r²SCAN+rVV10 gives tetragonal (P42/nmc) Hf0.5Zr0.5O2 with Ba on 3.12% of the cation sites and compensating vacancies on 1.56% of the O sites (clamped to the polar phase's (111) plane at -2% biaxial strain, in its own lowest orientation, one quasi-random Zr16Hf15BaO63 cell) (remark: the tetragonal cell is distorted, and is tetragonal only on average) a ⟨Z*⟩ of Ba of 2.79 e, a ⟨Z*⟩ of Hf of 5.20 e, a ⟨Z*⟩ of Zr of 5.32 e and a ⟨Z*⟩ of O of -2.63 e.